{"formula": "amorphous Ga-Zn-O with Ga:Zn = 2:1", "case": "Ga atom (with a share of the trapped electrons; neighbours O at 1.90, 1.92 and 1.94 Å; nearest metal Zn at 2.35 Å; 1.39 Å from the defect) at an O vacancy with one H 4.1 Å away (charge -1; as H on metal; the missing O was bonded to 2 Ga and 1 Zn; the metals nearest to the vacant site are Zn at 1.3 Å, Ga at 1.4 Å, Ga at 2.5 Å, Ga at 3.3 Å and Ga at 3.7 Å)", "xc": "LAK on r2SCAN geometries", "remark": "such values missed their lab check; a learned potential made the glass; metals trap two of the electrons; includes a lasting rearrangement of the glass", "NQCC C_Q for Ga-71 [MHz]": -27.6, "EFG tensor asymmetry": 0.11}
{"formula": "H_i near the a-HfO2/1L-WS2 interface", "case": "4.3 Å into the amorphous HfO2 from interface 1, bonded to 1 Hf + 1 O at charge +1, bonded to 2 Hf at charge -1, Fermi level at the VBM of monolayer WS2, against H2 molecules", "xc": "HSE06+D3(BJ)", "remark": "one site in one model; not checked against measurements", "defect formation energy E_f for q = +1 [eV]": -1.81, "defect formation energy E_f for q = 0 [eV]": 2.56}
{"formula": "the reaction Si3H8* → SiH3SiH2SiH2* + H* on Ni/Si-terminated NiSi(111) precovered with 1.9 (EtCp) per nm²", "case": "1.54 nm² cell", "xc": "harmonic transition-state theory on r2SCAN+rVV10//rev-vdW-DF2", "remark": "the same calculation in rev-vdW-DF2 missed its lab check on clean surfaces' barriers; a lower path, on which other bonds change too, may exist", "log10 of the forward rate coefficient in s⁻¹ at 200 °C": 6.1, "log10 of the forward rate coefficient in s⁻¹ at 300 °C": 7.2, "log10 of the forward rate coefficient in s⁻¹ at 400 °C": 7.9, "log10 kb (s⁻¹ per site, unit coverages) at 300 °C": -2.8, "base-10 logarithm of the reaction probability per incident gas molecule at 300 °C, if not blocked by the layer": -3.5}
{"formula": "vitreous In2O3", "case": "reaction In-O + H2 → In-H + H-O of one molecule with one In-O bond, at one 2.11 Å bond picked as typical, with the attacked In bonded to 5 O, and the leaving O to 4 In at angles of 99°, 117° and 126° to the bond", "xc": "r2SCAN+rVV10", "remark": "barely checked against measurements; a learned potential made the glass; other bonds change too; probably about 0.2 eV too low, to judge by coupled cluster on molecules; the search is unsure in glasses with a metal; reducing the cations instead may be far more favourable", "TS energy (relative to the isolated molecule and bare glass) [eV]": 1.72, "reaction barrier measured from the molecule's most stable state beside the bond [eV]": 0.36}
{"formula": "adsorbate-free Pd(111)", "case": "N atom (bonded to 2 C, and to Pd of the surface) of intact adsorbed pyridine, coverage 0.95 per nm²", "xc": "PBEsol ΔSCF on r2SCAN+rVV10 geometries", "remark": "not checked against measurements", "core-level N 1s binding-energy shift (relative to N bonded to 2 C in gaseous pyridine, after adding the adsorbate-free surface's work function) [eV]": -1.32}
{"formula": "hexagonal ruthenium", "sg": "P63/mmc, #194", "case": "Zn randomly substituted for Ru, 3.1 per 100 lattice sites", "xc": "PBEsol", "typical spacing from one zinc atom to the closest other zinc atom [Å]": 3.71, "typical shortest Zn–Ru distance for each Zn atom [Å]": 2.65, "typical spacing from one ruthenium atom to the closest other ruthenium atom [Å]": 2.61}
{"formula": "sinoite (disilicon dinitride oxide)", "case": "C_N-C_N complex, charge 0, spin 1, about C1 symmetry, nucleus: Si with 1 O at 1.63 Å, 2 N at 1.72 to 1.73 Å and 1 C at 1.81 Å, 1.81 Å from the atom with the most spin", "xc": "DD-PBE0 on HSE06 geometries", "Voronoi atomic spin population ρ [electrons]": 0.017}
{"formula": "amorphous In-Ga-Zn-O (In:Ga:Zn = 3:1:1)", "case": "O atom (bonded to 1 In and 2 Ga; 2.43 Å from the defect) at an O vacancy (charge +2; the missing O was bonded to 1 In, 1 Ga and 1 Zn; nearest metals In at 2.1 Å, Ga at 2.1 Å, Zn at 2.4 Å, In at 3.2 Å and Ga at 3.3 Å)", "xc": "r2SCAN", "remark": "such values missed their lab check; a learned potential made the glass", "¹⁷O quadrupole coupling constant (C_Q) [MHz]": 5.61, "EFG tensor asymmetry": 0.53}
{"formula": "gas-phase Ru(CH3)Cl3 + Al(CH3)3 ligand-exchange product complex before dissociation into Ru(CH3)2Cl2 and Al(CH3)2Cl", "case": "singlet", "xc": "PBE0-D3(BJ)//ωB97X-D3(BJ)", "remark": "not checked against measurements; a ground state's spin is unsure", "H − H(separated reactants) at 298 K [kJ/mol]": -203.5}
{"formula": "amorphous In-Zn-O with In:Zn = 1:5", "case": "Zn atom (bonded to 4 O; 2.52 Å from the defect) at interstitial H (charge -1; as H on metal; nearest metals Zn at 1.6 Å, Zn at 1.7 Å, Zn at 2.4 Å, Zn at 2.5 Å and In at 3.1 Å)", "xc": "LAK on r2SCAN geometries", "remark": "such values missed their lab check; a learned potential made the glass; usually not the lowest form at this charge", "⁶⁷Zn NMR quadrupolar coupling parameter C_Q [MHz]": 25.9}
{"formula": "α-alumina", "sg": "R-3c, #167", "case": "C_Al-La_Al complex, charge -2, spin 1/2, about C1 symmetry, nucleus: O with 3 Al at 1.77 to 1.83 Å, 2.43 Å from the atom with the most spin", "xc": "HSE06", "oxygen-17 hyperfine interaction tensor eigenvalue closest to zero [MHz]": -40.7, "¹⁷O HFC principal value Aii (second largest in magnitude) [MHz]": -40.8, "¹⁷O HFC principal value Aii (greatest in magnitude) [MHz]": -69.1, "core contribution to the ¹⁷O Fermi contact term [MHz]": 6.84}
{"formula": "aqueous conversion of [Zr(C3H2O4)(OH)(H2O)4]⁺ (distorted pentagonal bipyramidal, singlet, ligand bound by 2 carboxyl O) to [Zr(C3H2O4)(OH)(H2O)5]⁺ (dodecahedral, singlet, ligand bound by 2 carboxyl O)", "case": "balanced by liquid water; ligand, in any protonation state: malonate", "xc": "LC-ωPBE-D3(BJ)/SMD//B3LYP-D4 with no outer waters", "remark": "not checked against measurements", "Gibbs energy change under standard-state conditions at 25 °C [kJ/mol]": 23.0}